Simulation summary

Hf₂LaBaN₄ (P4/nmm) was studied in DFT (r2SCAN), where its bulk modulus equals 121 GPa.
NiFeMnSi (F4̄3m) was studied in DFT (r2SCAN), where its shear modulus equals 113 GPa and its Young's modulus equals 289 GPa.